Pd$_6$InAs (space group P4/mmm, no. 123); r2SCAN; mean imaginary part of the interband dielectric function from 800 to 2500 nm: 49
Sr$_4$AlSn$_3$ (space group Pmm2, no. 25); r2SCAN; mean imaginary part of the interband dielectric function from 800 to 2500 nm: 8.5
Y$_8$C$_3$OS$_3$ (space group R-3m, no. 166); r2SCAN; mean imaginary part of the interband dielectric function from 800 to 2500 nm: 11
CeIr$_2$Ge$_2$ (space group P4/nmm, no. 129); r2SCAN; mean imaginary part of the interband dielectric function from 800 to 2500 nm: 34
ScPdPtAu (space group I-4m2, no. 119); r2SCAN; mean imaginary part of the interband dielectric function from 800 to 2500 nm: 14
LaSc$_5$Ru$_4$ (space group P4/mmm, no. 123); r2SCAN; mean imaginary part of the interband dielectric function from 800 to 2500 nm: 31
SrMg$_2$Au$_4$Zn (space group R-3m, no. 166); r2SCAN; mean imaginary part of the interband dielectric function from 800 to 2500 nm: 37
Sr2AgAu6Ga (space group C2/m); r2SCAN; mean imaginary part of the interband dielectric function from 800 to 2500 nm: 33